First-principles data

MgTi2CN2 (space group P-3m1), (01-12) surface; r²SCAN; surface energy 1.4 J/m²
(100)-oriented cadmium chromium sulfide thiospinel surface; r²SCAN (remark: may be polar); surface energy 0.9 J/m²